We ran RPBE on a nickel dopant on a copper site in Cu1 P1 Sr1 (space group P6$_3$/mmc, #194) (12.5% Ni) and found that its density of electronic states g(E) within roughly 0.4 eV on either side of the Fermi level is 0.189 states/eV per atom.
We ran BLYP on P substituting for Se (4-fold site) in Ti3Se4 (space group P63/m) (1 in 16) and found that its density of electronic states g(E) within roughly 0.4 eV on either side of the Fermi level is 0.603 states/eV per atom.
When Al1 Hf1 N1 (space group Pmn2$_1$, #31) is calculated with DFT (PBEsol), the density of electronic states g(E) within roughly 0.4 eV on either side of the Fermi level is 0.261 states/eV per atom.
When a sulfur dopant on a nitrogen site (site 3 of 5) in Cr1 Mo1 N5 Nb3 (space group P3m1, #156) (5% S) is calculated with DFT (PBE), the density of electronic states g(E) within roughly 0.4 eV on either side of the Fermi level is 0.457 states/eV per atom.
When C substituting for N (next to 1 Nb and 5 Ti) in Ti3NbN4 (space group Cmmm) (25% C) is calculated with vdW-DF-cx, the density of electronic states g(E) within roughly 0.4 eV on either side of the Fermi level is 0.364 states/eV per atom.
We ran optB88-vdW on a neutral In-on-Cu antisite in Cu2InAl3 (space group Fmm2) (36-atom cell) and found that its density of electronic states g(E) within roughly 0.4 eV on either side of the Fermi level is 0.321 states/eV per atom.
We ran DFT (PBE) on Mn substituting for Nb in Nb (space group Im-3m) (12.5% Mn) and found that its density of electronic states g(E) within roughly 0.4 eV on either side of the Fermi level is 1.210 states/eV per atom.
When a neutral Ir vacancy in TiIrO4 (space group P-421m) (24-atom cell) is calculated with vdW-DF-cx, the density of electronic states g(E) within roughly 0.4 eV on either side of the Fermi level is 0.475 states/eV per atom.
When Ag1 Al1 O12 Sb4 (space group P2/m, #10) is calculated with r2SCAN meta-GGA (remark: doubtful), the density of electronic states g(E) within roughly 0.4 eV on either side of the Fermi level is 0.044 states/eV per atom.
When neutral germanium on the carbon site (site 2 of 5) in C5 Ge1 Si6 (space group P1, #1) (24-atom cell) is calculated with PBE+D3(BJ), the density of electronic states g(E) within roughly 0.4 eV on either side of the Fermi level is 0.078 states/eV per atom.
We ran r2SCAN meta-GGA on a carbon dopant on a boron site in AlB2-type zirconium diboride (1 in 16) and found that its density of electronic states g(E) within roughly 0.4 eV on either side of the Fermi level is 0.138 states/eV per atom.
When a hafnium dopant on a titanium site in C54 titanium disilicide (space group Fddd, #70) (25% Hf) is calculated with MS2, the density of electronic states g(E) within roughly 0.4 eV on either side of the Fermi level is 0.333 states/eV per atom.